Simulation summary

compound  case  functional  remark  QTAIM charge of the kicked Si atom prior to the kick [e]  mean Bader charge ⟨q_Ge⟩ of its bonding partners before the recoil [e]
H-passivated Si0.5Ge0.5(100)-2×1 (one H on every dimer atom) after an uptake of 2.4 HF/nm²  recoil ejection of SiH2 from the surface, SiH2 launched as a whole along the outward normal, its Si having 2 bonds to surface Ge and lying 2.95 Å below the outermost atom, 1.22 nm² surface cell, T = 0 K  r²SCAN  Bader's method divides the host's own bonds unreliably  1.49  -0.23